Na₃Ba₃AsSb₂ [P6̄2m] by HSE06 → calculated maximum bandgap in the neighbourhood of the Fermi energy 1.239 eV, calculated occupied-unoccupied gap 1.239 eV